At the r2SCAN meta-GGA level, the AcBO$_3$ (100) surface [P2$_1$/m, monoclinic] shows an E$_{surf}$ of 0.78 J/m^2.

At the r2SCAN+rVV10 level, TlBiF$_8$ [P$\bar{1}$, triclinic] shows a net magnetic moment μ of 0.00 μ_B/atom.

At the VASP (PBEsol, Makov-Payne) level, Al$_{18}$Ga$_{30}$N$_{48}$:C at a strain of +2% shows a depth of the transition level between the +1 and −1 charge states of -0.205 eV and a defect correlation energy U of 0.591 eV.

According to r2SCAN meta-GGA, SrPt [P63/mmc] has a net magnetic moment μ of 0.00 μ_B/atom.

According to DFT-LDA, Mg$_2$PtAg [Fm$\bar{3}$m, cubic] has a V/N of 15.8 Å³ per atom.

At the DFT code (r2SCAN) level, Ta-doped WS$_2$ (10^20.5 cm⁻³) grown at 1100 °C with an anion share of 0.6 shows a log10 p (cm^-3) of 20.50, a log10 of the solubility limit in cm⁻³ of 20.82 and a supersaturation Δμ of -0.237 eV.

According to HSE06 hybrid DFT, bismuth orthoborate (BiBO$_3$) [R$\bar{3}$c, rhombohedral] has a computed smallest direct gap of 4.45 eV.

At the r2SCAN+rVV10 level, CsCl-type HfRh shows a net magnetic moment μ of 0.00 μ_B/atom.